Calculated properties

Within r2SCAN on r2SCAN+rVV10 geometries, a C atom (bonded to 3 H and N; one of 4 alike) of intact adsorbed Zr(NEtMe)4 on clean Cu(111) surface (coverage = 0.67/nm2) is found to have a Bader effective charge of carbon in the ground state of 0.34 e, a final-state partial charge on C from Bader analysis, including the charge of the core hole of -0.81 e, a gain in QTAIM electron population of the adsorbate due to the core hole (exaggerates the charge transfer) of 0.45 and a CLS_max − CLS_min for C 1s over like atoms (initial state) of 0.24 eV. Within harmonic transition-state theory on optB88-vdW//rev-vdW-DF2, the elementary step SiH2Cl2* → SiHCl2* + H* on NbSi2(10-12) (Si termination) with CH3O pre-adsorbed at 7.8 per nm² (simulation cell of 1.53 nm² in the surface plane) (remark: the same calculation in rev-vdW-DF2 missed its lab check on clean surfaces' barriers; the saddle has no imaginary mode on a rigid slab; the surface itself rearranges; the layer rearranges into a higher form than its reference, and a lower one may exist) is found to have a decadic logarithm of the reactive sticking coefficient at 300 °C in the absence of blocking by the layer of -15.4. Within r2SCAN with HSE06 band edges, Nb(Ga) in cubic gallium phosphide (remark: such peaks were too low in GaN) is found to have an emission peak energy for radiative electron capture in charge state +1 of 1.55 eV. The (C(i) + As(Si)) complex in 4H-silicon carbide (most stable configuration of each charge state) was studied in DFT (r2SCAN) (remark: not checked against measurements), where its lowest principal elastic dipole moment at charge 0 (positive sign: defect expands the lattice) equals 9.0 eV, its median of the three elastic dipole tensor eigenvalues for the defect with charge 0 (positive when the crystal tends to expand) equals 12.1 eV and its maximum eigenvalue of the elastic dipole tensor Pij for q = 0 (positive = expansive) equals 38.9 eV. Within HSE06 on r2SCAN geometries, an O atom (bonded to 2 In and 1 Ga; 3.32 Å from the defect) at an O vacancy with one H 3.6 Å away (charge -1; as H on metal; the missing O was bonded to 3 In and 1 Ga; the metals nearest to the vacant site are Ga at 1.3 Å, In at 1.7 Å, In at 2.6 Å, In at 2.6 Å and In at 3.7 Å) in a-In-Ga-O (cation ratio In:Ga = 3:1) (remark: such values missed their lab check; a learned potential made the glass; metals trap two of the electrons, and in HSE06 such forms are almost never as stable as charge +1) is found to have an oxygen-17 quadrupolar coupling C_Q of 4.76 MHz. Rh on Zr's site in monoclinic ZrO2 (space group P21/c) (charge -2, spin 1/2, about C1 symmetry, nucleus: O with 2 Zr at 1.98 to 2.00 Å and 1 Rh at 2.19 Å, 2.19 Å from the atom with the most spin) was studied in hybrid DFT (HSE06) (remark: this charge is never the stable one), where its Np↑ − Np↓ in the atom's PAW sphere equals 0.069 electrons. Within PBEsol on r2SCAN geometries, interstitial Ge in amorphous Ru72B28 (starting positions at the largest voids, after relaxation, mean over sites) (remark: not checked against measurements; a learned potential made the glass; some hops end in hardly any well) is found to have a saddle-point solution energy of the lowest-barrier hop vs. bulk Ge of 2.13 eV. Within ωB97M-V/SMD//B3LYP-D4, the aqueous cleavage of the B-O bond of B(OH)2-OSi(OH)3 (a cluster model of borosilicate glass) by water (2 further explicit waters, in pure water, associative path) (remark: this method missed its lab check) is found to have a G_rel of the product complex (25 °C, reference: infinitely separated reactants) of 10.7 kJ mol⁻¹. The reaction NiCl2(TMEDA)* + 2 H* (on O) → Ni vacancy holding 2 H + NiCl2(TMEDA)(g) (TMEDA = tetramethylethylenediamine) at a top Ni atom (originally bonded to 5 O) on bare NiO(100) (1.38 nm² cell) was studied in HSE06-D3(BJ)//r2SCAN+rVV10 (remark: not checked against measurements), where its E_des of the etch product equals 2.22 eV. Within DFT (r2SCAN), the (Hf(Si) + B(Si)) complex in beta-silicon nitride (charge -1, atom: N with 1 B at 1.52 Å, 1 Si at 1.67 Å and 1 Hf at 1.97 Å, 1.5 Å from the defect) is found to have a ground-state partial charge on nitrogen from Bader analysis of -2.06 e and a shift in the QTAIM atomic charge of N from its value in the defect-free crystal of 0.25 e. Within r2SCAN+rVV10, the reaction C2H5* → H* + C2H4(g) (β-hydride elimination; the group's β H atom goes to a surface As atom that is bonded to its site) at two atoms of one trimer (As-C2H5 and bare As) on otherwise clean InAs(111)B-2×2 (1.92 nm² slab cell) (remark: not checked against measurements; a higher saddle may lie on the way; other bonds change too; the forward barrier counts from a state in which a bond has already changed; the saddle covers only part of the step; the surface rearranged as it relaxed) is found to have an activation barrier relative to the start of the reaction pathway of 1.76 eV and an Ea,rev (from adsorbed products) of 0.57 eV. Within PBEsol on r2SCAN geometries, interstitial Ti in amorphous Si4O5N2 (charge state +1, EF at midgap, averaged over the lowest-energy site of each cell) (remark: not checked against measurements; a learned potential made the glass) is found to have a solution energy referenced to bulk Ti of 0.88 eV and a solution energy with a gas-phase Ti atom as reference of -4.94 eV.